Mn4Ir2Rh4Pt2Al3Ga (Fmm2, #42) by HSE06 hybrid DFT (remark: doubtful: it includes the strain energy of another functional's geometry) → energy of mixing ΔE_mix (reference states: Mn2IrRh2PtAl2 and Mn2IrRh2PtGa2, both in space group P-4m2) -0.522 meV atom⁻¹